First-principles data

anatase TiO2(101) covered with 10.3 F per nm², reaction Ti* + 4 F* + 2 Hacac(g) → Ti vacancy + TiF2(acac)2(g) + 2 HF(g) at a top Ti atom (originally bonded to 4 O and 2 F), periodic surface cell, 1.16 nm² in area / r2SCAN+rVV10 (remark: this method missed its lab check on which materials etch) / total reaction energy per atom removed: 3.50 eV
θ-CuGa2 (space group P4/mmm) / PBEsol + Boltzmann transport (remark: the same calculation in r2SCAN missed its lab check) / electron-phonon resistivity at 673 K along [100]: 14.8 μΩ·cm / ρ_c(673 K), phonon-limited: 20.0 μΩ·cm / direction-averaged phonon-limited resistivity at 673 K: 16.2 μΩ·cm